DFT results

A15 Mo3Al (Pm-3n), In substituting for Al, 25% In | PBEsol+DMFT | largest persistent d-electron local moment in the paramagnet 0.070 Bohr magnetons | largest instantaneous d-shell magnetic moment 1.760 Bohr magnetons
Sn3Si13 (Cm), neutral Sn-on-Si antisite (site 3 of 13), 48-atom cell | DFT (PBEsol) | average outward displacement of the defect's nearest neighbors 0.171 angstrom | largest displacement magnitude among host-lattice atoms 0.203 angstrom
ordered Ta0.5Nb0.5Pd2 (Cmmm, No. 65) | HISS | D(E) averaged from about 0.4 eV below to about 0.4 eV above E_F 0.327 states/eV per atom | mixing energy relative to TaPd2 and NbPd2 in the I4/mmm structure -1.099 meV atom⁻¹
Hf5RuZn4 (P4/mmm, No. 123), yttrium on the hafnium site (YHf) (site 3 of 3), 10% Y doping | HSE06 hybrid DFT | calculated E_LUMO − E_HOMO 0.000 eV
MgZnGa2Al2O8 (Imm2), neutral O vacancy (next to 2 Al, 1 Ga and 1 Mg), 28-atom cell, from the pure elements | DFT (PBEsol) | formation energy E_f 6.12 eV
Ta3Mo2 (I4/mmm), Mn substituting for Mo, 1 in 10 | DFT (PBEsol) | D(E) averaged from about 0.4 eV below to about 0.4 eV above E_F 0.823 states/eV per atom
Ca3HfSn2N6 (C2/m, No. 12) | SevenNet-0 (machine-learned potential) | ΔH_f -0.82 eV/atom
Sr3Ag8In3 (C2/m, No. 12) | HISS | D(E) averaged from about 0.4 eV below to about 0.4 eV above E_F 0.392 states/eV per atom
HfTaGaC (P-3m1, No. 164), (10-10) slab, 13.7 Å slab | r2SCAN meta-GGA | average distance from each atom to its closest neighbor 2.334 angstrom | film thickness t from the outermost nuclear positions 12.67 angstrom | min. internuclear distance 2.129 angstrom
Pt5GaBi (P4/mmm), Sn substituting for Bi, 1 in 4 | N12 (remark: doubtful: it includes the strain energy of another functional's geometry) | energy of substitution -1.07 eV
SnAsSe3 (R3m, No. 160), sheet, 2-layer stack | rev-vdW-DF2 | electron work function 5.34 eV
Y6SiTe3S2 (C2/m), neutral S vacancy, 36-atom cell, from the pure elements | HSE06 hybrid DFT (remark: doubtful: it includes the strain energy of another functional's geometry) | formation energy E_f 4.91 eV
BaGaP2O8 (C2/m, No. 12), carbon on the phosphorus site (CP), 1 in every 8 substituted | r2SCAN meta-GGA | energy of substitution 6.83 eV
Hf3P (Cmcm, No. 63) | PET-MAD-S 1.6 (machine-learned potential) (remark: without LO-TO splitting) | maximum zone-center phonon frequency (no LO-TO splitting) 318 1/cm
platinum monoboride (P-3m1, No. 164), (10-10) slab, 13.3 Å slab | MS-B86bl | D(E) averaged from about 0.2 eV below to about 0.2 eV above E_F 0.209 states/eV per atom
Ir2Cu3Al5 (C2/m, No. 12), zinc on the copper site (ZnCu) (10-fold site), 1 in every 12 substituted | r2SCAN+SOC | D(E) averaged from about 0.4 eV below to about 0.4 eV above E_F 0.305 states/eV per atom